Simulation summary

formula; space group; theory; result
C₁₃H₁₆BNO₂; C2/c; r2SCAN+rVV10; "mh* (12° from a) 3.8 m_e; effective mass of holes in the b direction 12 m_e; effective mass of holes at 12° to the ab-plane normal 18 m_e"
fergusonite PrNbO₄; -; DFT (r2SCAN); "effective mass of holes at 6° to the ab-plane normal 1.4 m_e; mh* (6° from a) 2.0 m_e; effective mass of holes in the b direction 10 m_e"